Calculated properties

We ran LAK on r2SCAN geometries on an O atom (bonded to 1 In and 2 Ga; 3.63 Å from the defect) at an O vacancy holding two H (charge +2; as one H on metal and a hydroxyl; the missing O was bonded to 2 In and 2 Zn; nearest metals In at 1.9 Å, In at 2.1 Å, Zn at 2.4 Å, Zn at 3.1 Å and Ga at 3.6 Å) in amorphous InGaZnO4 with a low mass density of 5.53 g cm⁻³ (remark: such values missed their lab check; a learned potential made the glass) and found that its quadrupole coupling C_Q of ¹⁷O is 5.23 MHz.